DFT results

HISS run on O vacancy with added SH near the interface of amorphous Al2O3 on amorphous InGaZnO4, at a depth of 0.2 Å in amorphous InGaZnO4 from interface 1 (remark: one site in one model; a lower structure may be missing; the passivant doesn't stay bonded at the defect; an unsure charge correction; not checked against measurements) finished: energy released on binding a free SH radical with the Fermi level at the top of the amorphous InGaZnO4 valence band = 9.05 eV, SH binding energy referenced to the isolated radical (Fermi level at the center of the amorphous InGaZnO4 bandgap, positive if favorable) = 3.72 eV
r2SCAN+rVV10//rev-vdW-DF2 run on the reaction HCOOH* → HCO* + OH* on Ru(0001) precovered with 2.9 tmm per nm², 1.02 nm² cell, tmm: trimethylenemethane (remark: the same calculation in rev-vdW-DF2 missed its lab check on clean surfaces' barriers; any barrier to entering the layer is left out) finished: Ea,app (from the gas-phase reactant) = -0.63 eV
PBEsol on r2SCAN+rVV10 geometries run on W/o-Hf0.5Zr0.5O2/W stack in short circuit ((001)-oriented Pca2_1 film, (110)-oriented metal), 8 cation planes thick, ordered alloy, bcc W strained to fit the film, abrupt single-domain model, polarization counted from cubic fluorite, with Mg in place of all the outermost cations and 1 O removed for each outermost cation at its top interface, polarized toward the top interface (remark: not checked against measurements; the film became distorted at an interface) finished: change in conduction band offset at the top electrode relative to the stoichiometric interface = 0.33 eV
r2SCAN run on a-InGaO (In:Ga = 2:1), O atom (bonded to 3 In and 1 Ga; 3.77 Å from the defect) at an O vacancy holding one H (charge +1; as H on metal; the missing O was bonded to 2 In and 1 Ga; nearest metals In at 1.9 Å, Ga at 2.0 Å, In at 2.5 Å, In at 3.4 Å and In at 3.4 Å) (remark: such values missed their lab check; a learned potential made the glass) finished: ¹⁷O quadrupolar coupling constant C_Q = -2.14 MHz, quadrupole asymmetry parameter η = 0.15
r2SCAN on HSE06 geometries run on monoclinic HfO2, In_Hf-Cu_i complex, charge +1, spin 1/2, about C1 symmetry, nucleus: O with 1 Cu at 1.91 Å and 3 Hf at 2.13 to 2.20 Å, 1.91 Å from the atom with the most spin finished: oxygen-17 quadrupole coupling constant (QCC) = -3.28 MHz, Voronoi spin population of the atom = 0.100 electrons
RPBE//rev-vdW-DF2 run on the reaction Al(CH3CH(CH2)CH3)3* → Al(CH3CH(CH2)CH3)2* + CH3CH(CH2)CH3* on Al/Ni-terminated NiAl(110) precovered with 2.4 Me-amd per nm², 1.64 nm² cell, Me-amd: N,N'-dimethylacetamidinate (remark: it may split as it lands; the layer rearranges into a higher form than its reference, and a lower one may exist; the reactant is unbound in this method, so this means little) finished: forward barrier Ea,fwd, referenced to the adsorbed reactant = 3.78 eV
r2SCAN+rVV10 run on layered hexagonal (held flat) GaN with Li on 8.33% of the cation sites and Si on 16.7% of the cation sites, stress-free, one quasi-random Ga36Si8Li4N48 cell (remark: not checked against measurements) finished: energy relative to the wurtzite-type (B4) structure = 478.1 meV per formula unit
LAK on r2SCAN geometries run on a-InZnO (In:Zn = 5:1), Zn atom (bonded to 4 O; 2.57 Å from the defect) at interstitial H (charge -1; as a hydroxyl; nearest metals Zn at 2.5 Å, Zn at 2.6 Å, In at 2.7 Å, In at 2.7 Å and In at 2.8 Å) (remark: such values missed their lab check; a learned potential made the glass; it may ionize in a larger cell; metals trap two of the electrons, and in HSE06 such forms are almost never as stable as charge +1) finished: ⁶⁷Zn quadrupole coupling C_Q (eQV_zz/h) = 19.4 MHz
PBEsol run on single Nb atom adsorbed on clean InP(110), incl. any reaction with the surface (remark: the same calculation in r2SCAN+rVV10 missed its lab check; may include a change of the surface itself; an atom lies within the surface; it reacts with the surface, and a lower structure may well be missing; the program warned about an electronic state) finished: −E_ads, relative to the free atom (positive for stable adsorption) = 6.48 eV
r2SCAN run on CuAu-ordered Ga0.5Al0.5As, Mn_Al center, ordered alloy finished: r_min(Mn–As), charge state q = +1 = 2.43 Å, magnitude of the Mn displacement from its lattice site for defect charge +1 = 0.03 Å, r_min(Mn–As), charge state q = 0 = 2.47 Å, magnitude of the Mn displacement from its lattice site for defect charge 0 = 0.01 Å, r_min(Mn–As), charge state q = -1 = 2.49 Å, magnitude of the Mn displacement from its lattice site for defect charge -1 = 0.01 Å
r2SCAN+rVV10 run on OH adsorbed on GaN(0001), with three Cl for every four top Ga atoms, coverage 0.95 per nm², intact (remark: the slab has an unscreened polarization field; at best metastable, as a reacted form is lower in r2SCAN+rVV10) finished: deformation energy of the surface = 0.70 eV, adsorbate distortion energy = 0.00 eV, ΔE_int of the deformed adsorbate and slab = -2.29 eV, non-local dispersion part of the adsorption energy = -0.11 eV, ΔZPE of adsorption = 0.13 eV, highest harmonic ν̃ of the adsorbate = 3539 cm^-1
HSE06 run on Si/Ce co-substituted Pca2₁ ZrO2 (Si on 3.12% of cation sites, Ce on 3.12% of cation sites), zero external stress, one Zr30SiCeO64 SQS supercell, one domain, index 1 for the long axis and 3 for the polar axis, pointing along P relative to fluorite (remark: not checked against measurements) finished: elastic modulus C11 = 294 GPa, elastic modulus C22 = 381 GPa, elastic modulus C33 = 388 GPa, elastic modulus C23 = 129 GPa, elastic modulus C13 = 88 GPa, elastic modulus C12 = 113 GPa